First-principles data

Within GGA-PBEsol, pyrite-type lead dioxide is found to have a compression modulus of 151 GPa. In the lab, PbO2 (P42/mnm) shows a bulk modulus of 170 GPa.